compound  symmetry  case  method  smallest-magnitude principal value of the ¹⁷O hyperfine tensor [MHz]  intermediate-magnitude principal value of the ¹⁷O hyperfine tensor [MHz]  principal component of A(¹⁷O) with the largest absolute value [MHz]  core-polarisation term of the isotropic ¹⁷O HFCC [MHz]
monoclinic HfO2  -  Cr_Hf center, charge 0, spin 1, about C1 symmetry, nucleus: O with 3 Hf at 2.06 to 2.12 Å, 2.76 Å from the atom with the most spin  DFT-HSE06  -1.50  -1.73  -5.30  0.53
alpha-quartz SiO2  P3221  B on Si's site next to C on O's site, charge -1, spin 1, about C1 symmetry, nucleus: O with 1 B at 1.47 Å and 1 Si at 1.58 Å, 2.48 Å from the atom with the most spin  DFT-HSE06  -10.2  -10.9  -21.4  2.94